Simulation summary

PET-OMat-S (machine-learned potential) run on C15 ZrMo2 (No. 227), +1.2% biaxial strain in the (001) plane finished: energy relative to the unstrained cell = 3.569 meV/atom, mean in-plane stress, positive in tension = 2.552 GPa
DFT-PBE run on HfTi2B6 (R-3m) finished: volume = 9.1 Å³/atom